crystal; space group; case; theory; remark; emission width at 0 K (electron capture at charge -1) [eV]; emission width at 0 K (hole capture at charge -2) [eV]
4H-CSi; P6₃mc; complex of magnesium substituting for silicon and germanium substituting for silicon, Si_h–Si_k site pair, M(q = -1) = 1 μ_B, M(q = -2) = 0 μ_B; DD-r²SCAN; "the pair isn't bound at some charges; such values missed their lab check"; 0.43; 0.36